compound; space group; system; experiment; method; remark; theoretical energy gap [eV]
RbKMoCl₄Br₂; C2; +2.4% [001] uniaxial strain, lateral dimensions fixed; -; PBEsol+DMFT; -; 0.00
Ba₂PbWO₆; C2/m; -; -; optB88-vdW; -; 1.99
In5Al3PSb7; Pmm2; -; -; hybrid DFT (HSE06); -; 0.61
Hf₃Bi₂Sb; Cmcm; -; -; hybrid DFT (HSE06); -; 0.00
Pt₂AgAuGa₄; Pm; -; -; HSE12s; -; 0.00
FeSi2C6P6; P-31m; -; -; r²SCAN0; -; 1.42
Li₂CaPbCl₆; R3; uniaxially strained by -1.5% along [0001]; -; PBE0; -; 5.88
Nb₃ZnIn₂; P4/mmm; -; -; DFT (PBEsol); -; 0.00
nickel disilicide; C2/m; in the unit cell of PtSi₂; -; DFT (r2SCAN); -; 0.00
barium zirconate; R-3; -; BaZrO3 (cubic perovskite, Pm-3m): band gap = 5.3 eV; hybrid DFT (HSE06); -; 5.99
Hf₂SnSe₆; C2/m; [010]–[100] shear strain: +5.4%; -; DFT-LDA; doubtful: the gap is so narrow that the bands may be crossed or inverted; 0.10
Ni2PtSi; Pmc21; on the lattice of Ni2GeSi; -; DFT (PBEsol); -; 0.00
Cr3FeCo4; I4/mmm; -3% biaxial strain in the (001) plane; -; PBEsol+DMFT; -; 0.00
Ni5Al6; Immm; -; -; DFT (r2SCAN); -; 0.00
PbNiC2O6; R-3m; at 7.5 GPa; -; M05-2X; doubtful: the k-points may have missed a band edge, or a crossing of bands; 7.71
C₂₆H₁₇F₂NO₄; P-1; at a pressure of 6 GPa; -; rVV10; -; 2.50
Hf₂OsPdP₂; P-4m2; -; -; hybrid DFT (HSE06); -; 0.70
HfTiVS6; P3m1; -; -; HSE12s; -; 0.48
titanium disulfide; C2/m; -; TiS2 (C6, P-3m1): optical gap = 0.7 eV (298 K, Ti1+xS2, x near 0); LDA (VWN); -; 0.29
SiGe; P-6m2; -; Si0.5Ge0.5 (alloy, amorphous): optical gap = 1.43 eV (film, hydrogenated a-Si,Ge:H, about 50 at.% Ge, magnetron sputtered, Tauc plot); GW (G0W0@r²SCAN); -; 1.05
Rb₂ScSbTe₄; P2/m; -; -; DD-r²SCANH; -; 1.78
Ta3Ru2CN4; P3m1; -; -; DFT-LDA; -; 0.00
lithium hexafluorohafnate; P-31m; at a pressure of 3 GPa; -; hybrid DFT (HSE06); -; 9.99
CdGa₄O₇; C2/c; -; -; B3PW91; -; 4.01
Pb₂Se₃; C2/c; -; -; hybrid DFT (HSE06); -; 0.87
Ba₂MgSeO₆; Fm-3m; -; -; GW (G0W0@r²SCAN); -; 3.08
YIrAgAl₅; C2/m; uniaxially strained by -2% along [010]; -; DFT (r2SCAN); -; 0.00
Cd₃Sn₂SeTe₄; R3m; -; -; DFT (PBEsol); doubtful: it relaxed to a cell whose proportions differ from the given one's by over 8%; 0.00
NbPt3S8; P-3m1; +1.2% biaxial strain in the (0001) plane; -; HSE06+D3(BJ); -; 0.00
CuTaF₆; P4₂/mcm; in the unit cell of NaTaF₆; -; DD-r²SCANH; -; 5.56
C₃I₃P₃; R-3c; at a pressure of 3 GPa; -; DD-r²SCANH; -; 2.00
ordered AgCuAl₀.₅In₀.₅GaSe₂Te₂; C2; -; -; TPSSh; -; 1.00